Computed values

low-cristobalite SiO<sub>2</sub>(101) (single-silanol coverage: 4.9 nm⁻²), band of the symmetric C-H stretch of CH3 bonded to N (5 modes per cell) at the reacting site after the step La-O-H* + Hf(NMe2)4 → La-O-Hf(NMe2)3* + HNMe2 (earlier: LaCp3 binds at O-H and loses Cp as CpH, then H2O replaces the grafted group's Cp with OH, releasing CpH (twice)), 1.6 nm² per periodic cell | r²SCAN+rVV10 (remark: other bonds also changed, which the equation doesn't show; the product may have lower forms) | mean internuclear distance r of the bonds taking part in the stretch 1.102 Å | Cartesian force constant of the bonded pair projected onto the bond axis 27.2 eV/Å²